Calculated properties

LAK on r²SCAN geometries predicts that a Zn atom (bonded to 4 O; 3.67 Å from the defect) at interstitial H (charge -1; as a hydroxyl; nearest metals Zn at 2.4 Å, Zn at 2.5 Å, Zn at 2.6 Å, In at 3.1 Å and Ga at 3.3 Å) in low-density non-crystalline InGaZnO4 (mass density 5.24 g/cm³) (remark: such values missed their lab check; a learned potential made the glass; metals trap two of the electrons, and in HSE06 such forms are almost never as stable as charge +1; includes a lasting rearrangement of the glass) has a ⁶⁷Zn NQCC (C_Q) of -26.6 MHz. r2SCAN predicts that an Al-on-Zr substitution (AlZr) in monoclinic zirconium oxide (charge state -1) has a separation between aluminum and its 4th closest neighboring oxygen atom of 2.05 Å, a bond-stretching force constant k between Al and its 4th closest O atom of -1.0 eV/Å², a separation between aluminum and its 5th closest neighboring oxygen atom of 2.07 Å, a bond-stretching force constant k between Al and its 5th closest O atom of -1.7 eV/Å², a separation between aluminum and its 6th closest neighboring oxygen atom of 2.10 Å and a bond-stretching force constant k between Al and its 6th closest O atom of -2.5 eV/Å². r2SCAN predicts that a Zn atom (neighbours O at 1.88, 1.93 and 1.93 Å; nearest metal Ga at 3.09 Å; 2.0 Å from the defect) at an O vacancy (charge +1; the missing O was bonded to 1 In, 1 Ga and 1 Zn; nearest metals Ga at 2.0 Å, Zn at 2.0 Å, In at 2.9 Å, Ga at 3.1 Å and Ga at 3.2 Å) in amorphous In-Ga-Zn oxide (In:Ga:Zn = 1:2:1) (remark: a learned potential made the glass; this form is never the stable one in HSE06) has a local s spin magnetization inside the PAW sphere of 0.024 electrons, a p contribution to the atom's net spin in its projector augmented-wave (PAW) sphere of 0.033 electrons and a d-projected spin population within the atomic PAW sphere of 0.011 electrons. PBE0-D3(BJ)//ωB97X-D3(BJ) gives the gas-phase dissociation ZnEt(NMe2) → Zn(NMe2) + C2H5 (remark: not checked against measurements) a 0 K bond dissociation energy of 2.85 eV.